Simulation summary

PBEsol+DMFT run on Fe2Al [P-3m1] finished: largest lasting moment of a d shell in the paramagnet = 1.704 μB, largest instantaneous moment of a d shell = 2.272 μB
PBEsol+DMFT run on MnAlGe [I4mm] finished: largest lasting moment of a d shell in the paramagnet = 0.108 μB, largest instantaneous moment of a d shell = 1.836 μB
PBEsol+DMFT run on Pb2CuWO6 [Fm-3m], on the lattice of Pb2MnWO6 finished: largest lasting moment of a d shell in the paramagnet = 0.923 μB, largest instantaneous moment of a d shell = 0.971 μB
PBEsol+DMFT run on CrRuFe2 [P4/mmm], +2.4% uniaxial strain along [110] finished: largest lasting moment of a d shell in the paramagnet = 0.708 μB, largest instantaneous moment of a d shell = 2.081 μB, mass enhancement of the quasiparticles = 1.783
PBEsol+DMFT run on Nb2S2SeTe [Pm], on the lattice of Ti2S2SeTe finished: largest lasting moment of a d shell in the paramagnet = 0.229 μB, largest instantaneous moment of a d shell = 1.712 μB, mass enhancement of the quasiparticles = 1.123
PBEsol+DMFT run on Pb2FeMoO6 [Fm-3m] finished: largest lasting moment of a d shell in the paramagnet = 4.712 μB, largest instantaneous moment of a d shell = 4.741 μB
PBEsol+DMFT run on RuNi3Co2 [P3m1] finished: largest lasting moment of a d shell in the paramagnet = 0.991 μB, largest instantaneous moment of a d shell = 1.702 μB, mass enhancement of the quasiparticles = 2.217
PBEsol+DMFT run on vanadium(IV) oxide [Fmm2] finished: largest lasting moment of a d shell in the paramagnet = 0.462 μB, largest instantaneous moment of a d shell = 1.595 μB, mass enhancement of the quasiparticles = 1.675
PBEsol+DMFT run on Ir8Ni [I4/mmm] finished: largest lasting moment of a d shell in the paramagnet = 0.113 μB, largest instantaneous moment of a d shell = 1.070 μB, mass enhancement of the quasiparticles = 1.060
PBEsol+DMFT run on AgCo4 [I4/m] finished: largest lasting moment of a d shell in the paramagnet = 1.016 μB, largest instantaneous moment of a d shell = 1.671 μB, mass enhancement of the quasiparticles = 2.877
PBEsol+DMFT run on MnPd2Al4 [R-3m], on the lattice of MnNi2Al4 finished: largest lasting moment of a d shell in the paramagnet = 1.415 μB, largest instantaneous moment of a d shell = 2.246 μB, mass enhancement of the quasiparticles = 2.234
PBEsol+DMFT run on InCo2AsP [Fmm2] finished: largest lasting moment of a d shell in the paramagnet = 0.164 μB, largest instantaneous moment of a d shell = 1.386 μB, mass enhancement of the quasiparticles = 1.289
PBEsol+DMFT run on CuFeBi [P4/nmm], +1.6% uniaxial strain along [001] finished: largest lasting moment of a d shell in the paramagnet = 2.042 μB, largest instantaneous moment of a d shell = 2.436 μB
PBEsol+DMFT run on Fe6CN2 [P-31m], at 15 GPa finished: largest lasting moment of a d shell in the paramagnet = 0.747 μB, largest instantaneous moment of a d shell = 1.928 μB, mass enhancement of the quasiparticles = 2.058
PBEsol+DMFT run on MnFePt6Ni [Fmm2] finished: largest lasting moment of a d shell in the paramagnet = 3.698 μB, largest instantaneous moment of a d shell = 3.846 μB
PBEsol+DMFT run on Mn5B2 [C2/c] finished: largest lasting moment of a d shell in the paramagnet = 2.226 μB, largest instantaneous moment of a d shell = 2.865 μB
PBEsol+DMFT run on CaCoNiSi2 [I-4m2] finished: largest lasting moment of a d shell in the paramagnet = 0.268 μB, largest instantaneous moment of a d shell = 1.373 μB, mass enhancement of the quasiparticles = 1.315
PBEsol+DMFT run on CrVZrN3 [P3m1], +0.75% biaxial strain in the (0001) plane finished: largest lasting moment of a d shell in the paramagnet = 2.425 μB, largest instantaneous moment of a d shell = 2.765 μB
PBEsol+DMFT run on WCo4Al5 [P4/mmm] finished: largest lasting moment of a d shell in the paramagnet = 0.236 μB, largest instantaneous moment of a d shell = 1.320 μB, mass enhancement of the quasiparticles = 1.393
PBEsol+DMFT run on NiSiP2 [P-4m2], +0.5% biaxial strain in the (001) plane finished: largest lasting moment of a d shell in the paramagnet = 0.087 μB, largest instantaneous moment of a d shell = 1.022 μB, mass enhancement of the quasiparticles = 1.235
PBEsol+DMFT run on Mn2SbBi [R-3m] finished: largest lasting moment of a d shell in the paramagnet = 3.710 μB, largest instantaneous moment of a d shell = 3.818 μB
PBEsol+DMFT run on MnNi2Al3 [P4/mmm] finished: largest lasting moment of a d shell in the paramagnet = 2.562 μB, largest instantaneous moment of a d shell = 2.979 μB
PBEsol+DMFT run on La2NiZrO6 [R-3], on the lattice of La2NiTiO6 finished: largest lasting moment of a d shell in the paramagnet = 1.831 μB, largest instantaneous moment of a d shell = 1.883 μB
PBEsol+DMFT run on Ti4CoNi8Al3 [P4/mmm], at 8 GPa finished: largest lasting moment of a d shell in the paramagnet = 1.375 μB, largest instantaneous moment of a d shell = 1.782 μB, mass enhancement of the quasiparticles = 2.041
PBEsol+DMFT run on Ba4Mo2SO7 [C2/m] finished: largest lasting moment of a d shell in the paramagnet = 0.920 μB, largest instantaneous moment of a d shell = 1.902 μB, mass enhancement of the quasiparticles = 2.083
PBEsol+DMFT run on nickel titanium oxide [R3] finished: largest lasting moment of a d shell in the paramagnet = 1.854 μB, largest instantaneous moment of a d shell = 1.898 μB
PBEsol+DMFT run on ErZrCo2 [Fm-3m], -3% biaxial strain in the (110) plane finished: largest lasting moment of a d shell in the paramagnet = 0.332 μB, largest instantaneous moment of a d shell = 1.450 μB, mass enhancement of the quasiparticles = 1.544
PBEsol+DMFT run on FeAu2In [Pmmm], +3% uniaxial strain along [100] finished: largest lasting moment of a d shell in the paramagnet = 2.463 μB, largest instantaneous moment of a d shell = 2.656 μB
PBEsol+DMFT run on Co2NiAl [Fm-3m], +1.6% uniaxial strain along [111], other dimensions held finished: largest lasting moment of a d shell in the paramagnet = 0.582 μB, largest instantaneous moment of a d shell = 1.475 μB, mass enhancement of the quasiparticles = 2.028
PBEsol+DMFT run on Ba2PtNi3 [R-3m], -2% uniaxial strain along [0001] finished: largest lasting moment of a d shell in the paramagnet = 0.079 μB, largest instantaneous moment of a d shell = 0.925 μB, mass enhancement of the quasiparticles = 1.387
PBEsol+DMFT run on CrNb2CN2 [I4/mmm] finished: largest lasting moment of a d shell in the paramagnet = 1.409 μB, largest instantaneous moment of a d shell = 2.244 μB
PBEsol+DMFT run on FeNi2Au [R-3m] finished: largest lasting moment of a d shell in the paramagnet = 2.428 μB, largest instantaneous moment of a d shell = 2.696 μB